DFT results

Q: What does r2SCAN+rVV10 give for RbAgRuBr<sub>6</sub> [#5]?
A: The avg. Bader charge (Rb) is 0.86 e, the avg. Bader charge (Ag) is 0.56 e, the avg. Bader charge (Ru) is 1.10 e and the avg. Bader charge (Br) is -0.42 e.

Task: estimate the r²SCAN result for Fe<sub>2</sub>TiAl [#123].
Answer: ΔH<sub>f</sub> -0.21 eV per atom

Q: What does r2SCAN+rVV10 give for Ca(ClO<sub>2</sub>)<sub>2</sub> [#68]?
A: The formation energy relative to the convex hull is 232 meV atom⁻¹, the atomisation energy per atom is 3.33 eV per atom and the theoretical density is 2.96 g/cc.
Measurements on Ca(ClO2)2 (phase not stated) find a density of 2.71 g/cm³ (298 K).

Q: What does r²SCAN give for Ba<sub>6</sub>AgIn<sub>5</sub> [#65]?
A: The Im ε<sub>inter</sub> at ħω = 0.5 eV is 60, the Im ε<sub>inter</sub> at ħω = 0.75 eV is 33, the Im ε<sub>inter</sub> at ħω = 1 eV is 23, the Im ε<sub>inter</sub> at ħω = 1.25 eV is 22, the Im ε<sub>inter</sub> at ħω = 1.5 eV is 18 and the Im ε<sub>inter</sub> at ħω = 2 eV is 14.

Task: estimate the r²SCAN result for Ba<sub>2</sub>SrPt<sub>2</sub> [#12].
Answer: Im ε<sub>inter</sub> at ħω = 0.5 eV 30, Im ε<sub>inter</sub> at ħω = 0.75 eV 28, Im ε<sub>inter</sub> at ħω = 1 eV 18, Im ε<sub>inter</sub> at ħω = 1.25 eV 12, Im ε<sub>inter</sub> at ħω = 1.5 eV 9.3 and Im ε<sub>inter</sub> at ħω = 2 eV 8.4

Task: estimate the r²SCAN result for Rh2CuB [Cmcm].
Answer: optical reflectivity R at 450 nm 55 %, optical reflectivity R at 550 nm 57 %, optical reflectivity R at 633 nm 54 % and optical reflectivity R at 650 nm 53 %

Q: What does r²SCAN give for YScFe10 [Pmmm]?
A: The avg. Bader charge (Y) is 1.66 e, the avg. Bader charge (Sc) is 1.60 e and the avg. Bader charge (Fe) is -0.33 e.

Task: estimate the r2SCAN+SOC result for BaZrTeO<sub>6</sub> [#163].
Answer: spin splitting ΔE<sub>VB</sub> 0.00 meV, α (VB spin splitting) 0.00 eV Å, conduction-band spin splitting Δ<sub>c</sub> 0.00 meV and linear spin-splitting coefficient of the conduction band 0.00 eV Å

Task: estimate the r²SCAN result for MgHfZn6 [Amm2].
Answer: plasma frequency ω<sub>p</sub> 4.81 eV, rms band velocity at the Fermi level 6.76 ×10⁵ m/s, interconnect figure of merit ρλ 15.2 ×10⁻¹⁶ Ω m², minimum plasma frequency 4.34 eV, highest plasma frequency ω<sub>p</sub> in any direction 5.43 eV and ρλ product along the best axis 11.7 ×10⁻¹⁶ Ω m²

Q: What does r²SCAN give for Ba<sub>2</sub>ZnSi<sub>2</sub> [#12]?
A: The elastic constant C<sub>44</sub> is 33.0 GPa, the elastic constant C<sub>55</sub> is 25.8 GPa, the elastic constant C<sub>66</sub> is 22.1 GPa, the elastic constant C<sub>15</sub> is -2.0 GPa, the elastic constant C<sub>25</sub> is 3.0 GPa and the elastic constant C<sub>35</sub> is -10.9 GPa.

Task: estimate the r²SCAN result for Hf<sub>2</sub>Mn<sub>2</sub>Ga [#127].
Answer: absolute value of eQV_zz/h at the manganese nucleus 14.2 MHz, max. NQR freq. (Mn) 4.17 MHz, V<sub>zz</sub>(Ga) 7.19 ×10²¹ V/m², asymmetry parameter η of the Ga EFG tensor 0.00, absolute value of eQV_zz/h at the gallium nucleus 29.7 MHz and max. NQR freq. (Ga) 14.9 MHz

Q: What does r²SCAN give for LaCuGa<sub>11</sub> [#12]?
A: The ΔH<sub>f</sub> is -0.12 eV per atom.

Task: estimate the r²SCAN result for Co<sub>5</sub>ZnAl<sub>4</sub> [#123].
Answer: ΔH<sub>f</sub> -0.41 eV per atom

Task: estimate the r2SCAN+rVV10 result for CuPtTe<sub>4</sub> [#10].
Answer: optical reflectivity R at 450 nm 68 %, optical reflectivity R at 550 nm 70 %, optical reflectivity R at 633 nm 71 % and optical reflectivity R at 650 nm 72 %

Task: estimate the r2SCAN shifted to the HSE06 gap result for CuInPuS<sub>3</sub> [#63].
Answer: long-wavelength limit of the optical refractive index n<sub>∞</sub> 3.16, clamped-ion dielectric permittivity ε(∞) 10.0, n at 589 nm 2.72, birefringence Δn at long wavelengths 0.541, birefringence at 589 nm 0.794 and threshold energy for direct absorption of 1 per micrometer 1.29 eV

Task: estimate the r²SCAN result for LiRh<sub>2</sub>Zn<sub>3</sub> [#65].
Answer: optical reflectivity R at 450 nm 47 %, optical reflectivity R at 550 nm 55 %, optical reflectivity R at 633 nm 57 % and optical reflectivity R at 650 nm 58 %